Computed values

## Ru(0001) (clean surface), tricarbonyl(trimethylenemethane)ruthenium adsorbed on a full inhibitor layer of iodoethane (bound by EtI → C2H4* + I* + ½ H2; 2.5 per nm²), simulation cell cross-section 1.57 nm²
rev-vdW-DF2//r2SCAN+rVV10 results
remark: not checked against measurements
non-dissociative adsorption energy (negative if bound): -0.54 eV

## amorphous Al2O3 with 7.2 OH per 100 Å² of surface, tetrakis(dimethylamido)molybdenum adsorbed on a full inhibitor layer of acetylacetone (enol) (bound by Hacac + OH* → C5H7O2* + H2O; 3.6 per nm²), less one molecule per cell,, simulation cell cross-section 1.11 nm²
optB88-vdW//r2SCAN+rVV10 results
remark: not checked against measurements; one patch of a glass that a learned potential made; the slab has a lower form
non-dissociative adsorption energy (negative if bound): -1.04 eV